First-principles data

La2PdAu3Ge4 (P4mm), In substituting for Au (5-fold site), 1 in 12
functional: GGA-PBEsol
density of states within about 0.4 eV of the Fermi energy: 0.372 states/eV per atom